## cubic ordered Mg0.75Cd0.25Te in P-43m, argon in an interstitial position, ordered alloy, chemical potentials referenced to the elemental phases
hybrid DFT (HSE06) results
remark: a lower state may be missing; not checked against measurements
formation energy with Fermi level in mid gap: 2.00 eV
most stable charge with Fermi level in mid gap: 0.00 e
formation energy with Fermi level at valence band top (charge 0): 2.00 eV

## orthorhombic PbZrO3, substitutional zinc impurity at the lead site, Wyckoff site 4g, coordinated by 4 O atoms, average bond length 2.50 Å, chemical potentials set to those of the pure elements
rev-vdW-DF2 with HSE06 band edges results
remark: not checked against measurements
formation energy with Fermi level in mid gap: 0.53 eV
most stable charge with Fermi level in mid gap: 0.00 e

## ordered Hf0.5Zr0.5O2 in Cmmm, substitutional potassium impurity at the hafnium site, μ_i = μ_i(pure element) for every species
hybrid DFT (HSE06) results
remark: a hybrid suits this metal reservoir poorly; not checked against measurements
formation energy with Fermi level in mid gap: 8.78 eV
most stable charge with Fermi level in mid gap: -3 e
formation energy with Fermi level at valence band top (charge -3): 16.81 eV

## zircon-type HfSiO4, iron in an interstitial position, μ_i = μ_i(pure element) for every species
hybrid DFT (HSE06) results
remark: a lower state may be missing; a hybrid suits this metal reservoir poorly; not checked against measurements
formation energy with Fermi level in mid gap: 3.17 eV
most stable charge with Fermi level in mid gap: 2 e
formation energy with Fermi level at valence band top (charge +3): -5.58 eV
formation energy with Fermi level at valence band top (charge +2): -4.08 eV
formation energy with Fermi level at valence band top (charge +1): -0.25 eV
formation energy with Fermi level at valence band top (charge 0): 5.34 eV

## stibnite Sb2S3, substitutional carbon impurity at the antimony site, substitutional on Wyckoff site 4c, surrounded by 5 sulfur atoms at a mean 2.70 Å, atoms taken from and returned to the pure elements
r²SCAN+rVV10 with HSE06 band edges results
remark: not checked against measurements
formation energy with Fermi level in mid gap: 2.91 eV
most stable charge with Fermi level in mid gap: 1 e

## wurtzite CdS in P63mc, substitutional rhenium impurity at the cadmium site, μ_i = μ_i(pure element) for every species
hybrid DFT (HSE06) results
remark: a hybrid suits this metal reservoir poorly; not checked against measurements
formation energy with Fermi level in mid gap: 3.20 eV
most stable charge with Fermi level in mid gap: 1 e
formation energy with Fermi level at valence band top (charge +3): 0.69 eV
formation energy with Fermi level at valence band top (charge +2): 1.12 eV
formation energy with Fermi level at valence band top (charge +1): 2.08 eV
formation energy with Fermi level at valence band top (charge 0): 3.99 eV

## wurtzite BeO in P63mc, chromium in an interstitial position, μ_i = μ_i(pure element) for every species
r²SCAN with HSE06 band edges results
remark: a lower state may be missing; an unsure finite-size correction; not checked against measurements
formation energy with Fermi level in mid gap: 9.54 eV
most stable charge with Fermi level in mid gap: 2 e

## InAlP2 in P-4m2, interstitial Ni, with the pure elements as reservoirs
rev-vdW-DF2 with HSE06 band edges results
remark: a lower state may be missing; not checked against measurements
formation energy with Fermi level in mid gap: 1.02 eV
most stable charge with Fermi level in mid gap: 0.00 e